First-principles data

We ran a test of r²SCAN+U's magnetic order (no splitting calculated) on orthorhombic MnRuO4 [Cmmm, no. 65] and found that its mean altermagnetic spin-splitting energy calculated with the HSE06 hybrid functional is 0.000 eV.